First-principles data

Cu (Fm-3m), (110) surface, 6.3 Å film
functional: GGA-PBEsol
E_surf: 1.88 J m⁻²
measured: Cu (Fm-3m): mean surface energy = 1.6 J/m² (solid just below melting point, approximate)

L11 NiCu(10-10) surface (R-3m), 4.2 Å thin film
functional: EAM (force field)
E_surf: 1.82 J m⁻²